First-principles data

Q: What does HSE06 hybrid DFT give for an O vacancy near the interface of La-doped HfO2/SiO2 on Si(001) (0.3 Å into the amorphous SiO2 from interface 3, the second interface of SiO2 with HfO2, total charge +1, reaction: H in the O vacancy → the vacancy + H on a nearby anion) (remark: one path at one site in one model; not checked against measurements)?
A: The ETS − EIS is 2.35 eV, the backward barrier is 0.33 eV and the ΔE = E_final − E_initial is 2.02 eV.